Simulation summary

Within a mean-field microkinetic model on optB88-vdW//rev-vdW-DF2 (worse than guessing on published processes), thermal ALD of Mo on Mo(110) from MoH2(EtCp)2, then HCHO (doses: 10 Pa for 2 s then 100 Pa for 10 s, with 5 s purges) (remark: this model missed its lab check; the precursor already loosens a ligand as it lands; the model has no sink for the precursor's carbon, so any that stays limits growth; saturation is unsure, as dense layers rebuild the surface; no growth of Mo, with solid C favoured; that may be false, as this functional puts deposition too far uphill) is found to have a net Mo growth per cycle (100 °C) of 0.00 atoms/nm², a net Mo growth per cycle (200 °C) of 0.00 atoms/nm², a net Mo growth per cycle (300 °C) of 0.00 atoms/nm² and a net Mo growth per cycle (400 °C) of 0.00 atoms/nm².
Within a mean-field microkinetic model on rev-vdW-DF2 (worse than guessing on published processes), thermal ALD of MoSi2 on Si-terminated tetragonal MoSi2(112) from MoH2Cp2, then Si2Cl6, then H2 (doses: 10 Pa for 2 s then 100 Pa for 10 s then 100 Pa for 10 s, with 5 s purges) (remark: this model missed its lab check; growth from the precursor alone may be false; the model has no sink for the precursor's carbon, so any that stays limits growth; no growth of MoSi2, with solid SiC favoured; that may be false, as this functional puts deposition too far uphill) is found to have a net Mo growth per cycle (100 °C) of 0.00 atoms/nm², a net Si growth per cycle (100 °C) of 0.00 atoms/nm², a net Mo growth per cycle (200 °C) of 0.00 atoms/nm², a net Si growth per cycle (200 °C) of 0.00 atoms/nm², a net Mo growth per cycle (300 °C) of 0.00 atoms/nm² and a net Si growth per cycle (300 °C) of 0.00 atoms/nm².